DFT results

With r2SCAN+D3(BJ), we obtain for monoclinic Sb3ScSe2Te4 (Pm, no. 6) a mean Sb–neighbor distance (6 nearest neighbors) of 3.021 angstrom. With r²SCAN, we obtain for triclinic Bi2S6SbSc (P1, no. 1) a mean Sb–neighbor distance (6 nearest neighbors) of 2.847 angstrom. Calculations on orthorhombic BiFe2O8Sb (Immm, no. 71) with r²SCAN (remark: not the ground state) yield a mean Sb–neighbor distance (6 nearest neighbors) of 1.998 angstrom. With PBEsol, we obtain for monoclinic AsIn6P3Sb2 (C2/m, no. 12) a mean Sb–neighbor distance (6 nearest neighbors) of 2.997 angstrom and a mean As–neighbor distance (6 nearest neighbors) of 2.893 angstrom. Calculations on monoclinic Bi3SbSe2Te4 (Pm, no. 6) with r2SCAN+D3(BJ) yield a mean Sb–neighbor distance (6 nearest neighbors) of 3.021 angstrom and a mean Bi–neighbor distance (6 nearest neighbors) of 3.060 angstrom. With r²SCAN, we obtain for Ca2HfZrSb4 (P2/m) a mean Sb–neighbor distance (6 nearest neighbors) of 3.047 angstrom. With r²SCAN, we obtain for monoclinic AsBiPSbSc4 (P2/m, no. 10) a mean Sb–neighbor distance (6 nearest neighbors) of 2.825 angstrom and a mean P–neighbor distance (6 nearest neighbors) of 2.811 angstrom.